A surface Zr atom (bonded to H and 6 O; 1.3 Å below the adsorbate-free surface's top heavy atom) beside reacted SiHMe3 (split into C3H9Si (on O) and H (on Zr)) on ZrO2(-111) (monoclinic, clean surface) (surface concentration Γ = 0.75 nm⁻²) was studied in PBEsol ΔSCF on r2SCAN+rVV10 geometries (remark: its lab check passed, but had no case like this; its calibration, in a metal, may not carry over; other products may be lower; less sure for a transition metal in a compound), where its EB(Zr 3d5/2) (adsorbate-free surface E_vac = 0, calibrated to one experimental line) equals 186.13 eV.